Simulation summary

SOGGA gives Ni3CoRu6 (P4mm, No. 99) (-2.4% (001) biaxial strain) (remark: doubtful) a net magnetization of 0.09 μ_B/atom.